Simulation summary

- ZrV2CN2 [P3m1], (11-20) surface, 7.6 Å film: PW91 density of states within about 0.2 eV of the Fermi level 0.504 states/eV per atom
- rhombohedral YCl [R-3m]: LDA (VWN)+SOC density of states within about 0.2 eV of the Fermi level 1.752 states/eV per atom, mean Fermi velocity 0.834 10⁵ m/s
- orthorhombic TaNbCN [Pmm2]: LDA density of states within about 0.2 eV of the Fermi level 0.383 states/eV per atom
- body-centered tetragonal In, (001) surface plane, d_slab = 4.3 Å: PBE+D3(BJ) (remark: doubtful) density of states within about 0.2 eV of the Fermi level 0.737 states/eV per atom